DFT results

Crystal & Symmetry & System & Functional & Result & observed \\
\hline
AgMgGaTe3 & Cc & (010) surface & DFT-r2SCAN & valence band maximum below the vacuum level 5.40 eV & - \\
Bi5Se5S2 & C2/m & (101) surface & r²SCAN+rVV10 & E$_{surf}$ 0.37 J m-2 & - \\
Hg$_2$Cd$_2$ZnSe$_5$ (mercury cadmium zinc selenide) & C2 & (10$\bar{2}$) slab & r²SCAN+rVV10 & E$_{surf}$ 0.41 J m-2 & - \\
AgCuAl$_2$Te$_4$ (silver copper aluminum telluride) & I$\bar{4}$ & - & Boltzmann equation in r²SCAN+rVV10 & ratio of largest to smallest principal lattice thermal conductivity at room temperature from the phonon Boltzmann equation at the r²SCAN level 1.23; lattice contribution to the thermal conductivity along the least conducting axis at room temperature, calculated by solving the BTE with the r²SCAN functional 3.40 W/m-K; mean fractional phonon linewidth ⟨Γ/ω⟩ at room temperature from vdW-corrected r²SCAN 1.6 %; orientation-averaged phonon thermal conductivity at room temperature from r²SCAN Boltzmann transport calculations 3.92 W/m-K & - \\
BiCoO(AsO$_4$) & P$\bar{1}$ & - & HSE06, on the structure from r²SCAN+U, of the electrons alone, at long wavelengths & birefringence 0.091; RI 2.014 & - \\
InGaN2 & I-42d & - & HSE06+D3 & magnetic moment per atom 0.00 μB/atom & - \\
Y-Mg-Cu compound Y$_3$Mg$_2$Cu$_3$ & Cmcm & - & DFT-r2SCAN & bulk modulus B$_0$ 62 GPa & - \\
Fe$_2$(PO$_4$)Cl & C2/c & - & r²SCAN+U & formation energy per atom -1.99 eV atom⁻¹ & - \\
HfTa4Re5 & P4/mmm & (001) surface & DFT-r2SCAN & E$_{surf}$ 3.41 J m-2 & - \\
Ba$_3$Sn$_2$N$_2$ (barium tin nitride) & P2$_1$/m & (20$\bar{1}$) slab & DFT-r2SCAN & vacuum work function 2.57 eV & - \\
Bi2HgO4 & C2/m & - & DFT-r2SCAN & formation energy per atom -1.02 eV atom⁻¹ & - \\
orthorhombic perovskite YGaO$_3$ & - & gap: HSE06, wavelength: 589, thickness: 500 & r²SCAN with independent particles and HSE06's gap, where absorption reaches 1 per μm & absorption onset (α = 1 μm⁻¹) 5.87 eV & - \\
Li$_2$Nb$_4$O$_{11}$ (lithium niobium oxide) & C2/c & - & r²SCANh & high-frequency dielectric constant 5.08; lowest zone-center optical phonon frequency -110 1/cm; highest Γ-point phonon frequency including LO–TO splitting 928 1/cm & - \\
Mn-Co-Os compound Mn$_6$CoOs & Cmmm & (221) slab & DFT-r2SCAN & vacuum work function 4.57 eV & - \\
Mn-Pt compound MnPt$_2$ & I4$_1$/amd & (118) slab & DFT-r2SCAN & vacuum work function 4.93 eV & - \\
monoclinic AgO & - & - & r²SCANh & magnetic moment per atom 0.00 μB/atom & - \\
scheelite-type PrVO$_4$ & - & - & DFT-r2SCAN & mean atomic volume 13.1 Å³ per atom & - \\
In-Bi compound In$_5$Bi$_3$ & I4/mcm & - & r²SCAN+rVV10 & formation energy per atom 0.02 eV atom⁻¹ & - \\
CuRh(SO$_4$)$_2$ & C2/m & - & DFT-HSE06 & magnetic moment per atom 0.00 μB/atom & - \\
LBO (LiB$_3$O$_5$) & - & - & r²SCANh, of the electrons alone, at long wavelengths & birefringence 0.042; RI 1.588 & size of the birefringence 0.0457, refractive index 1.6 (single crystal) \\
TiSn$_2$O$_4$ (titanium tin oxide) & P4$_2$/mbc & - & DFT-r2SCAN & magnetic moment per atom 0.00 μB/atom & - \\
AgTaWO6 & Ima2 & - & DFT-HSE06 & calculated band gap 3.87 eV & - \\
Ca-Ga-Sn compound Ca$_4$GaSn$_3$ & Pmm2 & - & r²SCAN+rVV10 & bulk modulus B$_0$ 44 GPa & - \\
β-Ge$_3$N$_4$ & - & - & DFT-r2SCAN & calculated Kane energy at the minimum direct band gap 0.00 eV & - \\
Ti6Si2B & P-62m & - & DFT-r2SCAN & formation energy per atom -0.69 eV atom⁻¹ & - \\
La$_5$GaTe$_4$ (lanthanum gallium telluride) & I4/m & - & r²SCAN+rVV10 & theoretical density 6.33 g/cc; formation energy with respect to competing phases 5 meV per atom; E$_{coh}$ 5.05 eV atom⁻¹; density of states at the Fermi energy 0.44 per eV per atom & - \\
CaPt$_5$Si$_2$ (calcium platinum silicide) & Immm & - & DFT-r2SCAN & mean atomic volume 16.6 Å³ per atom & - \\
ZnAlON & Pmc2$_1$ & - & DFT-r2SCAN & highest principal lattice thermal conductivity (LTC) at room temperature from an r2SCAN phonon BTE calculation 29.00 W/m-K; lattice thermal conductivity enhancement on isotopic purification at room temperature (r2SCAN) 3.83 % & - \\
B2DyFe2 & I4/mmm, #139 & - & DFT-r2SCAN & bulk modulus B$_0$ 143 GPa & - \\
HgBeS$_2$ (mercury beryllium sulfide) & I$\bar{4}$2d & - & r²SCAN's bands fitted to HSE06's (with spin-orbit coupling) & band gap used in the calculation (HSE06 with spin-orbit coupling) 2.52 eV & - \\
PbPr2Se4 & I-42d, #122 & - & DFT-HSE06 & theoretical density 7.20 g/cc; formation energy with respect to competing phases 27 meV per atom & PbPr2Se4 (cubic, I-43d): density 7.3531 g/cm³ (X-ray density) \\
Zr-Co-Ga compound Zr$_2$CoGa$_8$ & P4/mmm & (112) slab, spin-restricted & DFT-r2SCAN & vacuum work function 4.25 eV & - \\